Task: estimate the LDA result for SrO [P4/nmm].
Answer: conduction-band effective mass 0.36 mₑ
When SrO (Fm-3m) is measured, the electron mass is 0.77 m_e (polaron, Hall mobility).